| Crystal | Symmetry | Case | Method | Result |
|---|---|---|---|---|
| CuCdVO4 | Cmcm | (010) face, outermost layer 2 O, subsurface Cu | r2SCAN | tensile surface stress τ averaged over in-plane directions 1.7 N/m |
| NbP2S8 | P-4n2 | (101) face, outermost layer a half-occupied layer of S, subsurface S, from the bulk band edges | r2SCAN | ionization energy 6.02 eV |
| Dy2ZnS4 | Pnma | Ni_Zn defect, under the most favorable growth conditions for the defect | r2SCAN with HSE06 band edges | formation energy at the VBM for charge state +4 0.62 eV; formation energy at the VBM for charge state +3 0.25 eV; formation energy at the VBM for charge state +2 0.21 eV; formation energy at the VBM for charge state +1 -0.24 eV; formation energy at the VBM for charge state 0 0.34 eV; formation energy at the VBM for charge state -1 2.39 eV |
| Ce3AlVS7 | P63 | (10-10) face, outermost layer S, subsurface S and Ce | r2SCAN | surface energy 0.77 J/m^2 |
| VRhAs | Pnma | (100) face, outermost layer V, subsurface Rh | r2SCAN | surface energy 1.80 J/m^2 |
| LaMg2Ni | Cmcm | (100) face, outermost layer LaMg2Ni, subsurface LaMg2Ni | r2SCAN | vacuum work function 3.15 eV |
| TeSe2 | R-3m | O_Se defect, under the most favorable growth conditions for the defect | r2SCAN+rVV10 with HSE06 band edges | ΔHf (EF = E_VBM + Eg/2) 0.73 eV |
| Y3NbO7 | P-1 | (210) face, outermost layer 2 O, subsurface O, O, 2 O and O | r2SCAN | surface energy 1.09 J/m^2 |